Computed values

Formula & System & Theory & Remark & min E$_{seg}$ vs. substitutional solute in bulk Al$_3$Sc (E$_{seg}$ < 0: segregation favored) [eV] \\
\hline
Mo incorporated on an interfacial Al lattice site in a commensurate Al$_3$Sc(111)/Ru(0001) heterostructure & one impurity atom per 0.87 nm², near-coincidence match of 3:13 surface cells, in-plane rotation 16.1°, misfit accommodated by straining the ruthenium 2.7% and 2.7% & DFT (r2SCAN) & not checked against measurements; an idealized interface, with no sites tried inside the Ru & -0.18 \\
W on an Al site at the Σ3 (112)[1$\bar{1}$0] symmetric tilt grain boundary of L1_2-ordered Al$_3$Sc & one solute per 1.64 nm² of boundary area & RPBE & not checked against measurements; the solute relaxes over 1 Å off that site & -0.45 \\